In2C3N6 [C2/m], +3% uniaxial strain along [100] by hybrid DFT (HSE06) (remark: without LO-TO splitting) -> highest zone-center phonon 2159 cm-1
Sc2YAl2N5 [R3m, No. 160], +1.5% biaxial strain in the (0001) plane by DFT-PBEsol (remark: without LO-TO splitting) -> highest zone-center phonon 678 cm-1